At the HSE level, a 2D sheet of SiTe2 shows a calculated max. energy gap near EF of 2.292 eV and a calculated occupied-unoccupied gap of 2.292 eV.
According to PET-OMat-S (machine-learned potential), intermetallic Ca2Pt2Cd(010) surface (space group Immm, orthorhombic) (5.8-Å-thick slab) has an E_surf of 0.93 J m-2.
According to LDA, the (110) facet of cesium potassium iridium hydride Cs2KIrH6 (space group Fm-3m, cubic) (6.2-Å-thick slab) (remark: doubtful: it includes the strain energy of another functional's geometry) has an E_surf of 0.35 J m-2.
According to HSEsol, a slab model of the (001) surface of intermetallic Au2Ag8Zn (ca. 12 Å thick, in the ordered crystal's own setting) has a near-Fermi-level density of states (DOS, window half-width ≈ 0.2 eV) of 0.229 states/eV per atom.
According to HSE, the (110) facet of francium potassium arsenide FrK2As (space group Fm-3m, cubic) (8.8-Å-thick slab) has a calculated direct band gap of 0.290 eV.
According to HSE, the (110) surface of CaCuAs (space group I41md) (4.3 Å film) (remark: doubtful: it includes the strain energy of another functional's geometry) has an E_surf of 0.81 J m-2.
At the r²SCAN+rVV10 level, the (10-10) facet of magnesium copper phosphide MgCuP (space group P63mc, hexagonal) (6.8-Å-thick slab) shows an E_surf of 1.46 J m-2.
At the r²SCAN+D3(BJ) level, the neutral F_i defect in magnesium cadmium sulfide MgCd5S6 (space group R3, rhombohedral) (24-atom host supercell, chemical potentials taken from the elemental phases) shows a formation energy E_f of -1.73 eV.